Computed values

Within optB88-vdW, Na substituting for Sr (site 2 of 2) in alpha-SrSiO3 (space group C2/c) (1 in 6) (remark: doubtful: it includes the strain energy of another functional's geometry) is found to have a substitution energy of 5.57 eV. Within GGA-PBEsol, Pt on the Co site in Ti2Co6B (space group Fm-3m) (1 in 24) is found to have a substitution energy of -0.46 eV. Within r2SCAN+rVV10, Mo on the Sr site in antiferrodistortive SrTiO3 (1 in 8) is found to have a substitution energy of 7.97 eV. Within HSE, As on the S site (4-fold site) in YCuS2 (space group Pnma) (1 in 16) (remark: doubtful: it includes the strain energy of another functional's geometry) is found to have a substitution energy of 3.28 eV. Within r²SCAN, F on the O site in Zr3C2O (space group C2/m) (1 in 6) is found to have a substitution energy of 1.24 eV. Ga on the In site in Bi3InSe6 (space group Cmc21) (1 in 4) was studied in r2SCAN+D3(BJ)-ATM, where its substitution energy equals -0.07 eV. Within SevenNet-0 (machine-learned potential), C substituting for N in Ba3Si6N2O12 (space group P-3) (1 in 4) is found to have a substitution energy of 3.39 eV. Be on the Al site in A15 V3Al (1 in 8) was studied in GGA-PBEsol, where its substitution energy equals 0.58 eV. Pd on the Ta site in B1 TaC (1 in 16) was studied in r2SCAN-L (remark: doubtful: it includes the strain energy of another functional's geometry), where its substitution energy equals 4.76 eV. Within r²SCAN, Ca on the Ir site in rutile-type IrO2 (1 in 8) is found to have a substitution energy of -3.07 eV. Within SCAN+rVV10, Nb substituting for Pt in PtCu3 (space group Pm-3m) (1 in 8) (remark: doubtful: it includes the strain energy of another functional's geometry) is found to have a substitution energy of 1.52 eV. I substituting for Te (next to 4 Hg) in Hg3ZnSe2Te2 (space group Pm) (1 in 8) was studied in PET-MAD-S 1.6 (machine-learned potential), where its substitution energy equals -0.43 eV.